wurtzite GaN with Sc on 33.3% of the cation sites ((0001) film at -2% biaxial strain, one quasi-random Ga32Sc16N48 cell, uniform polarization reversal through the layered hexagonal structure) was studied in PBEsol, where its spontaneous polarization Ps (half the switched charge along c) equals 126.9 μC cm⁻².

GaN in the wurtzite structure ((0001) film at +1% biaxial strain, uniform polarization reversal through the layered hexagonal structure) was studied in LDA, where its spontaneous polarization Ps (half the switched charge along c) equals 132.6 μC cm⁻².

wurtzite-structure AlN with 16.7% of its cation sites occupied by Y ((0001) film at -3% biaxial strain, one quasi-random Al40Y8N48 cell, uniform polarization reversal through the layered hexagonal structure) was studied in r²SCAN+rVV10, where its spontaneous polarization Ps (half the switched charge along c) equals 136.5 μC cm⁻², its mean anion shift relative to the cation sublattice equals 1.292 Å and its effective charge of an anion over its travel equals -2.90 e.

Within r²SCAN, the polar o-phase of HfO2 (Pca2₁) (stress-free, uniform polarization reversal with the polar and spacer layers swapping roles) (remark: not checked against measurements) is found to have a spontaneous polarization Ps (half the switched charge along c) of 52.2 μC cm⁻².

wurtzite Al0.67Sc0.33N with Ga on 16.7% of the cation sites ((0001) film at +2% biaxial strain, one quasi-random Al24Sc16Ga8N48 cell, uniform polarization reversal through the layered hexagonal structure) was studied in PBEsol, where its spontaneous polarization Ps (half the switched charge along c) equals 96.7 μC cm⁻².

Within LDA, wurtzite-structure Al0.75Sc0.25N with 8.33% of its cation sites occupied by Y ((0001) film at +1% biaxial strain, one quasi-random Al32Sc12Y4N48 cell, uniform polarization reversal through the layered hexagonal structure) is found to have a spontaneous polarization Ps (half the switched charge along c) of 100.3 μC cm⁻².

Within r²SCAN+rVV10, wurtzite AlN alloyed with Mg at 2.08% of the metal sites and O at 2.08% of the non-metal sites (stress-free, one quasi-random Al47MgN47O cell, uniform polarization reversal through the layered hexagonal structure) is found to have a spontaneous polarization Ps (half the switched charge along c) of 133.3 μC cm⁻², a mean anion shift relative to the cation sublattice of 1.174 Å and an effective charge of an anion over its travel of -2.95 e.

wurtzite ZnO with Mg on 50% of the cation sites ((0001) film at -3% biaxial strain, one quasi-random Zn24Mg24O48 cell, uniform polarization reversal through the layered hexagonal structure) was studied in LDA, where its spontaneous polarization Ps (half the switched charge along c) equals 96.6 μC cm⁻².